First-principles data

| crystal | space group | system | method | E_vac − E_CBM [eV] |
|---|---|---|---|---|
| zinc-blende SiGe | F-43m | (110) surface, 5.9 Å film, hydrogen-capped | PBEsol | 3.25 |